Simulation summary

1. CuInS2 [Pna21], (010) surface, 15.5 Å film: r2SCAN+D3(BJ) surface energy 0.7 J/m²
2. Mo1 Pt4 [No. 87], (1 0 0) surface plane, 12.4 Å film: HSE06 (remark: doubtful: it includes the strain energy of another functional's geometry) surface energy 2.6 J/m²
3. Ru [R-3m], (0001) surface, 4.3 Å film: PBEsol surface energy 2.8 J/m²
4. HgZn2S2Te [Imm2], (100) surface, 6.0 Å film: HSE06 surface energy 0.3 J/m²